Simulation summary

- heavily tellurium-doped 3C-SiC (F-43m) with 1.56% carbon-site substitution (7.6×10²⁰ cm⁻³), periodic array of neutral dopants, at the undoped r2SCAN lattice, no spin-orbit coupling: LAK on r²SCAN geometries (remark: not checked against measurements; the mass is rough, as the band is strongly mixed) zone-folding-corrected Fermi velocity ratio v<sub>F</sub>(doped)/v<sub>F</sub>(undoped band) 1
- Ta-doped 2H-MoSe<sub>2</sub> (P63/mmc) with 4.17% of Mo sites substituted (6.7×10²⁰ cm⁻³), bulk layered crystal, periodic array of neutral dopants, at the undoped r2SCAN+rVV10 lattice, no spin-orbit coupling: LAK on r²SCAN+rVV10 geometries (remark: not checked against measurements) zone-folding-corrected Fermi velocity ratio v<sub>F</sub>(doped)/v<sub>F</sub>(undoped band) 0.92, spectral weight retained by the unfolded band at E<sub>F</sub> 78 %, site-projected band weight on Ta (Fermi surface) 5.4 %, percentage contribution of the replaced atom to the undoped band at the Fermi level 3.2 %